When Lu2V2O7 (P-1) is calculated with r2SCAN+U, the V/N is 13.9 Å3/atom. When a (001)-oriented Ni2Te3O8 surface (C2/c, no. 15) is calculated with r2SCAN+U, the surface energy γ is 0.52 J/m2. When the yttrium zirconium nitride YZr4N4 (I4/m, no. 87) is calculated with r2SCAN+rVV10, the modulus of rigidity is 129 GPa and the E is 320 GPa. When a (001)-oriented surface of tungsten boride W2B (I4/mcm, no. 140) is calculated with BEEF-vdW, on RPBE's structures, the energy of adsorption E_ad of hydrogen at the BEEF-vdW level is -0.71 eV. We ran r²SCAN on Cu2ZrSeS2 (C2/m, no. 12) and found that its energy cost of the most favourable interchange of two atoms of different species is 1.47 eV. We ran r2SCANh on Ca7CdNb16O32 (Cm) and found that its E_form is -2.86 eV atom⁻¹. When zinc-blende GaSb (F-43m) is calculated with RPA on RPBE's orbitals, for r2SCAN+rVV10's lowest face, the RPA surface energy is 0.70 J/m2. We ran r2SCAN+rVV10 on a (10-12)-oriented surface of Zr-Ti compound ZrTi2 (P6/mmm, no. 191) and found that its surface energy γ is 2.29 J/m2.